Computed values

Au6Zn5Al (C2/m); r2SCAN meta-GGA; average interband ε₂ between 800 and 2500 nm 20